Calculated properties

With DFT (r2SCAN), we obtain for an O atom occupying a N lattice site (next to 2 Nb and 4 Zr) in Nb2TiZr2N5 (I4mm) (site fraction 1/25) a lattice parameter along the a axis of 3.163 angstrom, a c-axis length of 22.23 angstrom, an average of the 6 shortest interatomic distances from the doping site of 2.322 angstrom and a volume change per atom of 0.416 %.
Calculations on fluorite-type In2Au with DFT (r2SCAN) yield a lattice parameter along the a axis of 6.566 angstrom. In experiments on In2Au (Fm-3m), a = 6.515 Å (fluorite type).